{"formula": "hafnium oxide (HfO2)", "sg": "#29", "case": "O–O complex (O_i–O_i), charge +1, spin 1/2, about C1 symmetry, nucleus: Hf with 8 O at 1.99 to 2.28 Å, 2.97 Å from the atom with the most spin", "xc": "DFT-HSE06", "remark": "this charge is never the stable one; the electron may be partly the host's own; the isotropic part lacks core polarization", "¹⁷⁷Hf A-tensor eigenvalue of smallest magnitude [MHz]": 6.52, "hafnium-177 hyperfine interaction tensor eigenvalue with the middle absolute value [MHz]": 6.84, "¹⁷⁷Hf A-tensor eigenvalue of largest magnitude [MHz]": 12.0}